monolayer PtSe2 on a polar monolayer of CuBiP2S6, √3×√3 on 1×1 cells, rotated by 30°, the polar layer strained to fit, the polar layer's dipole away from PtSe2, which lies on its side without the Cu by r2SCAN+rVV10 (remark: not checked against measurements) -> valence band offset (PtSe2 VBM minus polar-layer VBM) 0.548 eV, energy of the highest PtSe2 valence state with respect to the vacuum underneath the polar layer -5.617 eV, conduction band offset of PtSe2 relative to the polar layer -0.102 eV, PtSe2 CB edge vs. vacuum below the polar layer -4.053 eV
SnS2/CuGaP2Se6 heterostructure (monolayer on polar monolayer), √3×√3 overlayer rotated by 30° on a 1×1 polar layer strained to match it, the polar layer's out-of-plane polarization pointing away from SnS2, which sits on the face lacking Cu by optB86b-vdW (remark: not checked against measurements) -> valence band offset (SnS2 VBM minus polar-layer VBM) -0.905 eV, energy of the highest SnS2 valence state with respect to the vacuum underneath the polar layer -6.422 eV, conduction band offset of SnS2 relative to the polar layer -0.109 eV, SnS2 CB edge vs. vacuum below the polar layer -4.861 eV